Calculated properties

| Crystal | System | Theory | Number of gauche bonds in the tails [per cell] | Mean number of bonds to the surface [per molecule] | Mean bond length from the molecule's S to the surface's Ga [Å] |
|---|---|---|---|---|---|
| bare β-Ga2O3(010) | ordered monolayer of the thiol C10H5F17S (R-SH → RS* + H*, R = 1H,1H,2H,2H-perfluorodecyl, H* on a surface anion), 2.91 molecules per nm², 2 per cell | rev-vdW-DF2 | 0 | 1.5 | 2.33 |